Computed values

| Formula | Symmetry | System | Method | Remark | E$_{a}$ for diffusion, equilibrium c$_{v}$, Mo-rich [eV] | E$_{a}$ for diffusion, equilibrium c$_{v}$, P-rich [eV] |
|---|---|---|---|---|---|---|
| MoP (molybdenum phosphide) | P$\bar{6}$m2 | vacancy-assisted In migration, at a P lattice site with a paired P vacancy, rich limits bounded by the pure elements or by spontaneously forming vacancies, no competing compounds included | PBEsol on r2SCAN geometries | the same calculation in r2SCAN missed its lab check; diffusion in real samples may be far faster | 3.57 | 5.09 |